We ran r²SCAN+rVV10 on the reaction W-O + HBr → W-Br + H-O of one molecule with one W-O bond in WO$_{3}$ in the amorphous state (at one 1.7 Å bond picked for a low transition state, with the attacked W bonded to 5 O, and the leaving O to 1 W, with the molecule beside it, before it reacts) (remark: a learned potential made the glass; its cells are open ones, with large voids) and found that its separation between the W under attack and the departing O is 1.70 Å, its distance between the attacked W and the Br of the molecule is 3.19 Å, its distance between the attacking molecule's bromine and the transferring hydrogen is 1.43 Å and its distance between the leaving-group oxygen and the transferring hydrogen is 3.22 Å.